Calculated properties

Nb3Mo(PO4)6 (R3); r2SCAN+U; mean Bader charge (Nb) 3.03 e; mean Bader charge (Mo) 2.19 e; mean Bader charge (P) 3.92 e; mean Bader charge (O) -1.45 e
HoKS2 (R-3m); r2SCAN+rVV10; mean Bader charge (K) 0.80 e; mean Bader charge (Ho) 1.97 e; mean Bader charge (S) -1.39 e